r2SCAN gives Au diffusion by exchange with a vacancy in Ta2AlC (No. 194) (substituting for Al, as a complex with a vacant Al site) (remark: this method missed its lab check; diffusion in real samples may be far faster) an activation energy of diffusion with equilibrium vacancies, referenced to bulk Al of 3.69 eV.
PBEsol on r2SCAN geometries gives Be diffusion by exchange with a vacancy in OsAl (No. 221) (substitutional on the Al site, paired with an Al vacancy, chemical potentials limited by the elemental phases or spontaneous vacancy formation, competing compounds neglected) (remark: the same calculation in r2SCAN missed its lab check; an upper bound; diffusion in real samples may be far faster) an Os-rich activation energy for diffusion via equilibrium vacancies of 5.91 eV and an Al-rich activation energy for diffusion via equilibrium vacancies of 6.62 eV.
optB86b-vdW on r2SCAN geometries predicts that W diffusion by exchange with a vacancy in RhSi (No. 62) (Rh sublattice, paired with V_Rh, lattice parameters b < a < c, rich limits at the elemental references or the onset of spontaneous vacancy formation, other compounds not considered) (remark: the same calculation in r2SCAN missed its lab check; an upper bound; diffusion in real samples may be far faster) has a Rh-rich activation energy for diffusion via equilibrium vacancies of 5.15 eV and a Si-rich activation energy for diffusion via equilibrium vacancies of 3.58 eV.
RPBE on r2SCAN geometries predicts that Au diffusion by exchange with a vacancy in RuTi (No. 221) (substitutional on the Ru site, paired with a Ru vacancy, chemical potentials limited by the elemental phases or spontaneous vacancy formation, competing compounds neglected) (remark: the same calculation in r2SCAN missed its lab check; an upper bound; diffusion in real samples may be far faster) has a Ru-rich activation energy for diffusion via equilibrium vacancies of 6.04 eV and a Ti-rich activation energy for diffusion via equilibrium vacancies of 4.56 eV.
r2SCAN predicts that In diffusion by exchange with a vacancy in ScAl (No. 221) (In_Sc + V_Sc start, lowest-energy pair with In on the Al site, rich limits from the elemental phases or spontaneous vacancy formation, competing phases ignored) (remark: this method missed its lab check; the whole cell distorts, so it may depend on the cell's size; an upper bound; diffusion in real samples may be far faster) has a Sc-rich activation energy for diffusion via equilibrium vacancies of 2.59 eV and an Al-rich activation energy for diffusion via equilibrium vacancies of 1.61 eV.
RPBE on r2SCAN geometries gives Os diffusion by exchange with a vacancy in Au (No. 225) (substituting for Au, as a complex with a vacant Au site) (remark: the same calculation in r2SCAN missed its lab check on differences between solutes; a moment differs between the k-meshes) an activation energy of diffusion with equilibrium vacancies of 1.69 eV and an activation energy of diffusion at a fixed vacancy concentration of 1.40 eV.
r2SCAN predicts that Ca diffusion by exchange with a vacancy in Ir (No. 225) (substituting for Ir, as a complex with a vacant Ir site) (remark: this method missed its lab check on differences between solutes) has an activation energy of diffusion with equilibrium vacancies of 3.78 eV and an activation energy of diffusion at a fixed vacancy concentration of 2.12 eV.
RPBE on r2SCAN geometries predicts that Fe diffusion by exchange with a vacancy in MoN (No. 62) (substituting for Mo, with an Mo vacancy partner, cell setting b < c < a, rich conditions bounded by the elemental phases or by spontaneous vacancy formation, other compounds neglected) (remark: the same calculation in r2SCAN missed its lab check; the perfect host can distort, which makes this less sure; diffusion in real samples may be far faster) has a Mo-rich activation energy for diffusion via equilibrium vacancies of 2.66 eV and a N-rich activation energy for diffusion via equilibrium vacancies of 2.22 eV.
r2SCAN gives Ir diffusion by exchange with a vacancy in NbSi2 (No. 180) (substitutional on the Si site, paired with a Si vacancy, chemical potentials limited by the elemental phases or spontaneous vacancy formation, competing compounds neglected) (remark: this method missed its lab check; diffusion in real samples may be far faster) a Nb-rich activation energy for diffusion via equilibrium vacancies of 2.02 eV and a Si-rich activation energy for diffusion via equilibrium vacancies of 2.82 eV.
PBEsol on r2SCAN geometries predicts that Sc diffusion by exchange with a vacancy in TiN (No. 225) (substitutional on the Ti site, paired with a Ti vacancy, chemical potentials limited by the elemental phases or spontaneous vacancy formation, competing compounds neglected) (remark: the same calculation in r2SCAN missed its lab check; diffusion in real samples may be far faster) has a Ti-rich activation energy for diffusion via equilibrium vacancies of 6.49 eV and a N-rich activation energy for diffusion via equilibrium vacancies of 3.95 eV.
RPBE on r2SCAN geometries gives Re migration by the vacancy mechanism in IrO2 (P42/mnm) (on Ir's site, paired with a vacancy of Ir, rich limits set by the pure elements or spontaneous vacancies, ignoring other compounds) (remark: the same calculation in r2SCAN missed its lab check; a lower path may be missing; diffusion in real samples may be far faster) an Ir-rich activation energy for diffusion via equilibrium vacancies of 5.57 eV and an O-rich activation energy for diffusion via equilibrium vacancies of 3.74 eV.
RPBE on r2SCAN geometries gives Li migration by the vacancy mechanism in TiSi (Pnma) (on Si's site, paired with a vacancy of Si, axes b < c < a, rich limits set by the pure elements or spontaneous vacancies, ignoring other compounds) (remark: the same calculation in r2SCAN missed its lab check; diffusion in real samples may be far faster) a Ti-rich activation energy for diffusion via equilibrium vacancies of 3.43 eV and a Si-rich activation energy for diffusion via equilibrium vacancies of 4.91 eV.
RPBE on r2SCAN geometries predicts that Ge diffusion by exchange with a vacancy in V2N (No. 162) (substitutional on the V site, paired with a V vacancy, chemical potentials limited by the elemental phases or spontaneous vacancy formation, competing compounds neglected) (remark: the same calculation in r2SCAN missed its lab check; diffusion in real samples may be far faster) has a V-rich activation energy for diffusion via equilibrium vacancies of 4.62 eV and a N-rich activation energy for diffusion via equilibrium vacancies of 3.35 eV.
RPBE on r2SCAN geometries gives Ca diffusion by exchange with a vacancy in Ni2Si (No. 62) (Ni sublattice, paired with V_Ni, lattice parameters b < a < c, rich limits at the elemental references or the onset of spontaneous vacancy formation, other compounds not considered) (remark: the same calculation in r2SCAN missed its lab check; an upper bound; diffusion in real samples may be far faster) a Ni-rich activation energy for diffusion via equilibrium vacancies of 2.17 eV and a Si-rich activation energy for diffusion via equilibrium vacancies of 1.40 eV.
RPBE on r2SCAN geometries gives Zn diffusion by exchange with a vacancy in CoSi2 (No. 225) (substitutional on the Si site, paired with a Si vacancy, chemical potentials limited by the elemental phases or spontaneous vacancy formation, competing compounds neglected) (remark: the same calculation in r2SCAN missed its lab check; a structure wasn't relaxed in its final electronic state; an upper bound; diffusion in real samples may be far faster) a Co-rich activation energy for diffusion via equilibrium vacancies of 2.56 eV and a Si-rich activation energy for diffusion via equilibrium vacancies of 3.18 eV.
RPBE on r2SCAN geometries predicts that Nb migration by the vacancy mechanism in HfN (Fm-3m) (on Hf's site, paired with a vacancy of Hf, rich limits set by the pure elements or spontaneous vacancies, ignoring other compounds) (remark: the same calculation in r2SCAN missed its lab check; diffusion in real samples may be far faster) has a Hf-rich activation energy for diffusion via equilibrium vacancies of 5.02 eV and a N-rich activation energy for diffusion via equilibrium vacancies of 4.26 eV.